Crystal	Symmetry	Case	Method	Remark	Length of the most stretched Cu–N bond at 0% tensile strain [Å]	Length of the most stretched Cu–N bond at 1% tensile strain [Å]	Length of the most stretched Cu–N bond at 2.5% tensile strain [Å]	Length of the most stretched Cu–N bond at 5% tensile strain [Å]	Length of the most stretched Cu–N bond at 6.2% tensile strain [Å]	Length of the most stretched Cu–N bond at 7.5% tensile strain [Å]
TiN	Fm-3m, No. 225	periodically ordered alloy containing 1 Cu_Ti per 8 Ti lattice sites, R3m Ti7CuN8 cell, zero net charge, [100] tensile loading, transverse and shear stresses relaxed	DFT-r2SCAN	the cell distorts with no load, and only one orientation of that was followed	2.384	2.479	2.594	2.742	2.811	2.875